* amorphous InGaZnO₄ cooled from the melt at 3 K/ps, Zn atom (bonded to 4 O; 3.59 Å from the defect) at interstitial H (charge -1; as H on metal; nearest metals Zn at 1.6 Å, Ga at 2.0 Å, Zn at 2.2 Å, Zn at 2.8 Å and Ga at 2.9 Å): LAK on r2SCAN geometries (remark: such values missed their lab check; a learned potential made the glass; usually not the lowest form at this charge) electric quadrupole interaction constant C_Q(⁶⁷Zn) -18.0 MHz